First-principles data

According to DFT (r2SCAN), NaB4F13 (P1, No. 1) has a formation energy of -3.05 eV/atom.
According to DFT (r2SCAN), MoCr2N4 (Fd-3m, No. 227) has a formation energy of -0.63 eV/atom.
At the DFT-PBE level, Na2NiO2 (Immm) shows a formation energy of -1.18 eV/atom.
At the DFT-PBE level, TaPtSi (P21/m) shows a formation energy of -0.68 eV/atom.
As measured, PtZr (Cmcm) has a formation enthalpy of -190 kJ/mol. According to DFT-PBE, PtZr (Pm-3m, No. 221) has a formation energy of -0.92 eV/atom.
According to DFT (r2SCAN), Li5ON (Imm2, No. 44) has a formation energy of -1.00 eV/atom.
At the DFT (r2SCAN) level, Ir5CeGe2 (Immm, No. 71) shows a formation energy of -0.48 eV/atom.
At the DFT-PBE level, Li3OI (P6_3/mmc, No. 194) shows a formation energy of -1.52 eV/atom.
At the DFT (r2SCAN) level, Cs4PdPb4 (P42/n) shows a formation energy of -0.35 eV/atom.
According to DFT (r2SCAN), MoHgPbO5 (P-1, No. 2) has a formation energy of -1.55 eV/atom.
According to DFT (r2SCAN), Cs2Ti3Te6 (P-31m) has a formation energy of -1.00 eV/atom.
At the DFT (r2SCAN) level, FeAgO3 (R-3c, No. 167) shows a formation energy of -0.73 eV/atom.